RPBE ΔSCF on r²SCAN+rVV10 geometries predicts that a surface Ru atom (bonded to 6 Al and 4 Ru, and to B and Cl of the adsorbate; 0.1 Å above the adsorbate-free surface's top heavy atom; one of 2 alike) beside reacted BCl3 (split into BCl2 (on Ru) and Cl (on Al and Ru)) on bare RuAl(110) surface (surface coverage 1.00 nm⁻²) (remark: its lab check passed, but had no case like this; other products may be lower) has a core-level Ru 3d5/2 binding-energy shift (relative to the substrate's own line) of 0.25 eV.